First-principles data

3C-SiC, P replacing Si (P_Si), +1 charge state, 1 × 10²⁰ defects per cm³, at 300 K within the relaxation time approximation, excluding scattering by free carriers / HSE06 (partly with r2SCAN force constants) + T-matrix and Boltzmann transport (remark: the same calculation in r2SCAN missed its lab check on dopants that give free carriers; the defect's scattering is probably a little low) / phonon frequency (below which 50% of the heat is carried): 5.3 THz / phonon mean free path (below which 50% of the heat is carried): 650 nm
zinc-blende Ge0.5Si0.5, Mg interstitial (Mg_i), modeled as ordered, q = +2 defects at 1E20/cm³, 300 K, single-mode relaxation-time approximation, no phonon scattering by electrons or holes / r2SCAN + T-matrix and Boltzmann transport (remark: this method missed its lab check on dopants that give free carriers; the real, disordered material conducts heat much less well) / phonon frequency (below which 50% of the heat is carried): 1.8 THz / phonon mean free path (below which 50% of the heat is carried): 1000 nm
ZB GaAs, Bi replacing As (Bi_As), 1e20 neutral defects per cm³ at 300 K, in the relaxation time approximation / r2SCAN + T-matrix and Boltzmann transport (remark: this method missed its lab check) / phonon frequency (below which 50% of the heat is carried): 2.0 THz / phonon mean free path (below which 50% of the heat is carried): 100 nm
cubic diamond (C), substitutional O (O_C), net charge -1, 1 unpaired e⁻, 1E20 defects/cc, temperature 300 K, relaxation-time approx., free-carrier scattering omitted / r2SCAN + T-matrix and Boltzmann transport (remark: this method missed its lab check on dopants that give free carriers; leaves out scattering by the defect's spin or reorientation; rough, as its spin state depends on the k-points) / phonon frequency (below which 50% of the heat is carried): 5.4 THz / phonon mean free path (below which 50% of the heat is carried): 1700 nm
2H-AlN, calculated under the RTA at a temperature of 300 K / PBEsol (partly with r2SCAN force constants) + Boltzmann transport (3- and 4-phonon and isotope scattering) / phonon frequency (below which 10% of the heat is carried): 1.6 THz / phonon frequency (below which 50% of the heat is carried): 5.2 THz / phonon frequency (below which 90% of the heat is carried): 10 THz
diamond cubic Si, substitutional Pt (Pt_Si), net charge +1, 1 unpaired e⁻, 1E20 defects/cc, temperature 300 K, relaxation-time approx., free-carrier scattering omitted / r2SCAN + T-matrix and Boltzmann transport (remark: this method missed its lab check on dopants that give free carriers; leaves out scattering by the defect's spin or reorientation; rough, as its electronic state depends on the k-points) / phonon frequency (below which 50% of the heat is carried): 4.0 THz / phonon mean free path (below which 50% of the heat is carried): 56 nm
B4 ZnO, Ge replacing Zn (Ge_Zn), +2 charge state, 1 × 10²⁰ defects per cm³, at 300 K within the relaxation time approximation, excluding scattering by free carriers / r2SCAN + T-matrix and Boltzmann transport (remark: this method missed its lab check on dopants that give free carriers; the defect's scattering is probably a little low) / phonon frequency (below which 50% of the heat is carried): 1.9 THz / phonon mean free path (below which 50% of the heat is carried): 120 nm
ZnInGaO4 (R3m), W on In's site, ordered model, charge +3, no free-carrier scattering, 1e20 defects/cm³, 300 K, relaxation-time approximation / PBEsol (partly with r2SCAN force constants) + T-matrix and Boltzmann transport (remark: the same calculation in r2SCAN missed its lab check on dopants that give free carriers; the defect's scattering is probably a little low; the change in the bonds probably reaches beyond the atoms calculated; the real, disordered material conducts heat much less well) / phonon frequency (below which 50% of the heat is carried): 1.2 THz / phonon mean free path (below which 50% of the heat is carried): 290 nm